DFT results

the reaction SiH4* → SiH3* + H* on Ni/Si-terminated NiSi(111) precovered with 2.6 Si per nm², 1.16 nm² cell by r²SCAN+rVV10//rev-vdW-DF2 (remark: the same calculation in rev-vdW-DF2 missed its lab check on clean surfaces' barriers) → activation barrier from the adsorbed reactant 0.27 eV, reverse activation barrier from the separately adsorbed products 1.18 eV, energy of the transition state relative to the gas-phase reactant 0.05 eV
AlCl3 adsorbed on a free monolayer of h-BN, coverage 0.74 per nm², intact by RPA@PBEsol//r²SCAN+rVV10 (remark: not checked against measurements; counts from the monomer, though the vapour can be largely dimers) → adsorption energy (negative if bound) -0.64 eV
a-SiO2 with 4.1 surface OH sites per nm², band of the antisymmetric C-H stretch of CH3 bonded to N (the lower in wavenumber of 2 such; 4 modes per cell) at the reacting site before the step O-H* + O-Hf(C5H5)(NMe2)2* → (O)2Hf(C5H5)(NMe2)* + HNMe2 (earlier: HfCp(NMe2)3 binds at O-H and loses NMe2 as HNMe2), 1.5 nm² cell by GGA-PBEsol (remark: not checked against measurements; one small patch, and a learned potential made the glass; rough, from few k-points) → infrared intensity (per cell, summed over both in-plane directions) 140 km/mol
amorphous phase of In-Ga-Zn-O with 1:3:2 cation stoichiometry, O atom (bonded to 1 In, 2 Ga and 1 Zn; 2.95 Å from the defect) at an O vacancy holding two H (charge +2; as one H on metal and a hydroxyl; the missing O was bonded to 2 In and 1 Ga; nearest metals Ga at 1.9 Å, In at 2.1 Å, In at 2.2 Å, Ga at 3.2 Å and Ga at 3.2 Å) by r²SCAN (remark: such values missed their lab check; a learned potential made the glass) → quadrupole coupling C_Q of ¹⁷O -1.49 MHz, field-gradient asymmetry η 0.43